First-principles data

Crystal & Space group & System & Functional & Remark & Specific surface energy [J m⁻²] \\
\hline
Co1 Cu6 Ni1 & #160 & (11-20) face, 3.7 Å film & PET-OMat-S (machine-learned potential) & - & 1.90 \\
BaAl2Ge2 & I4/mmm & (100) surface, 8.5 Å film & r2SCAN & - & 0.86 \\
Br2 I2 In2 Sn1 & #12 & (010) face, 10.8 Å film & r2SCAN+rVV10+SOC & doubtful: it includes the strain energy of another functional's geometry & 0.26 \\
Ni1 Pd1 Sn4 & #123 & (101) face, 3.7 Å film & r2SCAN & - & 0.66 \\
Ga3 Ge2 Mg3 Pt1 & #189 & (10-10) face, 11.7 Å film & r2SCAN+D3(BJ) & - & 1.05 \\
La1 Rh2 Ti2 & #139 & (100) face, 8.5 Å film & AM05 & doubtful: it includes the strain energy of another functional's geometry & 1.80 \\
Al1 O3 V1 & #11 & (100) face, 9.8 Å film & r2SCAN & not the ground state & 1.58 \\
BaPtGe3 & I4mm & (100) surface, 9.1 Å film & r2SCAN & - & 0.77 \\
Cd1 K1 Sn1 Te4 Tl1 & #23 & (001) face, 12.7 Å film & HSE06 & - & 0.13 \\
Li2 O1 & #136 & (001) face, 4.6 Å film & PBEsol & - & 1.27 \\
Ni2 Sb2 Sr1 & #129 & (100) face, 4.5 Å film & r2SCAN & - & 0.69 \\
Co1 Fe1 Mn2 & #139 & (100) face, 5.2 Å film & PBEsol & doubtful & 3.26 \\
KNa2P & Pmmn & (010) surface, 9.6 Å film & PBEsol+D3(BJ)-ATM & - & 0.56 \\
L12 Ni3Fe & #221 & (311) face, 4.2 Å film & HSE06 & doubtful: it includes the strain energy of another functional's geometry & 2.40 \\
Cd1 Ge1 K2 Se4 & #121 & (100) face, 11.9 Å film & HSE06 & - & 0.19 \\
La2 Pd6 Sn1 & #164 & (10-11) face, 3.9 Å film & PBEsol & - & 1.21 \\
Ir2 Rh1 & #164 & (10-10) face, 9.3 Å film & r2SCAN+SOC & - & 2.89 \\
Ag1 O2 Rb1 & #63 & (100) face, 7.0 Å film & PBEsol & - & 0.21 \\
RbKMgH4 & I4mm & (100) surface, 4.1 Å film & PBEsol & - & 0.32 \\
ordered Cs0.75Na0.25Te & #71 & (010) face, 6.5 Å film & MACE-MPA-0 (machine-learned potential) & - & 0.21 \\
Al2 As2 Ga1 P1 & #71 & (001) face, 5.7 Å film & HSE06 & doubtful: it includes the strain energy of another functional's geometry & 0.89 \\
Li1 Rh1 Se2 & #164 & (10-10) face, 9.8 Å film & r2SCAN & - & 0.83 \\
In2 Pt2 Sr1 & #12 & (010) face, 8.8 Å film & PBEsol & - & 1.02 \\
C2 In1 Sc4 Sn1 & #187 & (11-20) face, 6.6 Å film & AM05 & doubtful: it includes the strain energy of another functional's geometry & 1.50 \\
Cd2SeTe & Pmc21 & (010) surface, 7.7 Å film & vdW-DF3-opt1 & doubtful: it includes the strain energy of another functional's geometry & 0.32 \\
B1 Pt2 Rh1 & #59 & (100) face, 5.6 Å film & PBEsol & doubtful: the cells may differ in a second way, such as a distortion that only some of them made, so their differences needn't come from the stated change & 2.06 \\
B2 Mn2 Zr1 & #139 & (100) face, 8.4 Å film & r2SCAN & - & 2.44 \\
Ca1 N2 Si1 & #122 & (110) face, 5.5 Å film & HSEsol & doubtful: it includes the strain energy of another functional's geometry & 1.68 \\
NaZnAsO4 & I-4 & (100) surface, 5.1 Å film & LDA & doubtful: it includes the strain energy of another functional's geometry & 0.48 \\
ordered InP0.5As0.5 & #123 & (110) face, 13.9 Å film & HSE06 & doubtful: it includes the strain energy of another functional's geometry & 0.37 \\
Cd2 O1 Rb2 Se2 & #12 & (010) face, 6.4 Å film & HSE06 & - & 0.38 \\
Na1 P1 Se3 & #12 & (010) face, 7.7 Å film & r2SCAN & - & 0.20 \\